Computed values

Zr2V2C3 (C2/m), dilute Be solute | r2SCAN | heat of solution of Be on C's site 1.84 eV | heat of solution of Be on C's site at saturation 2.11 eV | change of volume by one atom of Be on C's site 4.1 Å³